Calculated properties

With r²SCAN+rVV10, we obtain for a-ITO (Sn:In = 72:28) (remark: a learned potential made the glass) a Cahill-Pohl minimum thermal conductivity at 300 K of 0.94 W/mK, a κ$_{min}$ (Cahill-Pohl, high-T limit) of 1.0 W/mK, a longitudinal acoustic (LA) sound velocity v$_{LA}$ of 5.07 km s⁻¹ and a transverse elastic wave velocity of 2.62 km s⁻¹.
Calculations on F substituting for N ($\mathrm{F_{N}}$) in a-SiN$_{1.333}$ with HSE06 (remark: this method failed its lab check in oxides; a learned potential made the glass) yield a standard deviation of the (+2/0) trap level above E$_{V}$ among sites of 0.35 eV.